Crystal; Case; Theory; Remark; Magnetic moment summed over the atomic spheres of the HfF5 at 141.78 fs [Bohr magnetons]; Magnetic moment summed over the atomic spheres of the HfF5 at 167.52 fs [Bohr magnetons]; Magnetic moment summed over the atomic spheres of the HfF5 at 194.36 fs [Bohr magnetons]; Magnetic moment summed over the atomic spheres of the HfF5 at 221.36 fs [Bohr magnetons]; Magnetic moment summed over the atomic spheres of the HfF5 at 248.36 fs [Bohr magnetons]; Magnetic moment summed over the atomic spheres of the HfF5 at 274.94 fs [Bohr magnetons]
rearranged form of amorphous HfO2 with F, then modified (O replaced by 2 F: 3.3 per nm²); recoil ejection of HfF5 from the surface, kick along the outward normal to the group HfF5 as a whole with ligands that it shared with its neighbours, which has 1 Hf-O, 1 Hf-F and 4 F-Hf bonds to the surface and whose Hf lies 2.21 Å below the highest atom, 1.19 nm² cell at 0 K, one trajectory after a recoil of 15.99 eV; r²SCAN molecular dynamics; "may be off, as the trajectory didn't conserve energy well; a learned potential made the glass"; 0.00; 0.00; 0.00; 0.00; 0.00; 0.00